shorted FeCAP made of (111)-oriented Pca21 Hf0.5Zr0.5O2 and Ru(0001) electrodes, 6 cation planes thick, ordered alloy, hcp Ru strained to fit the film, abrupt single-domain model, polarization counted from cubic fluorite, polarized from bottom to top, with one added H atom in the top electrode, one per 45 Å², neutral cell | r2SCAN+rVV10 (remark: not checked against measurements) | distance from the added H to the nearest Ru (after relaxation) 1.84 Å
bare Ru(0001), ordered monolayer of the alkyne C8H6 (R-C≡CH → RCC* + ½ H2, R = phenyl), 3.97 molecules per nm², 2 per cell | rev-vdW-DF2 (remark: this kind of calculation missed its lab check; such changes were mostly too negative) | change in work function on coating -1.24 eV
single Pd adatom at an A-type step on Pd(111) | PBEsol | distance to the nearest Pd atom (at the step's foot) 2.59 Å | Bader charge (at the step's foot) 0.01 e | magnitude of its Hirshfeld spin moment (at the step's foot) 0.00 μB
gas-phase dissociative ionization e⁻ + Ir(C5Me5)(C2H4) → Ir(C5Me5)⁺ + C2H4 + 2 e⁻ | B2GP-PLYP-D3(BJ)//ωB97X-D3(BJ) (remark: not checked against measurements) | thermochemical threshold energy at 0 K 8.77 eV
amorphous SiO2 with 4.1 OH per nm², reaction O-H* + SiH3(NSi2H6) → O-SiH3* + disilazane (first ligand exchange), 1.45 nm² cell | r2SCAN+rVV10 (remark: one patch of a glass that a learned potential made) | length of the new Si-O bond in the product 1.66 Å | length of the new H-O bond in the product 0.97 Å
PtSi(010) surface (MnP prototype) with one hydrogen adatom per simulation cell, 134 Å² surface cell | PBEsol + Boltzmann transport (remark: the same calculation in r2SCAN missed its lab check on pure metals) | diffuseness 1 - p of electron scattering (share of drift momentum lost, 0 if specular) 0.545 | added resistivity times thickness per surface of a thick film (averaged over current directions) 16.30 μΩ cm nm | added resistivity times thickness per surface of a thick film (current along [100]) 18.03 μΩ cm nm | added resistivity times thickness per surface of a thick film (current along [001]) 14.65 μΩ cm nm | diffuse-scattering cross-section per defect 33.7 Å² | rise in resistivity times thickness over the clean surface's, scaled to one defect per nm² 10.08 μΩ cm nm
hydroxylated monoclinic HfO2(-111), with 2.3 terminal OH, 2.3 bridging OH and 2.3 H2O per nm², etch step *Hf + *OH + HF(g) + NH3(g) → *Hf-F + H2O(g) + NH3(g) (HF turning OH into H2O, with NH3 as the proton's relay), 1.31 nm² cell | rev-vdW-DF2//r2SCAN+rVV10 (remark: not checked against measurements; a higher saddle may lie on the way; the saddle covers only a later part of the step) | activation barrier (from the start of the path) 0.10 eV | transition-state energy (relative to the separated reactants) -1.87 eV
aqueous conversion of [Ru(C3H2O4)(H2O)4] (octahedral, singlet, ligand bound by 2 carboxyl O) to [Ru(C3H2O4)(H2O)5] (octahedral, singlet, ligand bound by 1 carboxyl O), balanced by liquid water; ligand, in any protonation state: malonate | ωB97M-V/SMD//B3LYP-D4 with no outer waters (remark: not checked against measurements) | standard Gibbs energy change at 25 °C 18.9 kJ/mol